{"formula": "hexagonal CuCaP", "sg": "P6₃/mmc", "case": "neutral calcium-site vacancy, pure-element reservoirs, 24-atom supercell", "xc": "PET-MAD-S 1.6 (machine-learned potential)", "energy of formation [eV]": 3.81}
{"formula": "thortveitite-type In2Ge2O7", "sg": "C2/m", "case": "(110) surface, 15.7 Å film", "xc": "GGA-PBEsol", "electron affinity [eV]": 5.77}
{"formula": "In3GaN3As", "sg": "P3m1", "case": "(11-20) surface, 8.9 Å film", "xc": "GGA-PBEsol", "theoretical energy gap [eV]": 0.00}
{"formula": "orthorhombic WTiO₅", "sg": "Pmn2₁", "xc": "r²SCAN", "electronic density of states near the Fermi level (within about 0.4 eV) [states/eV per atom]": 0.001}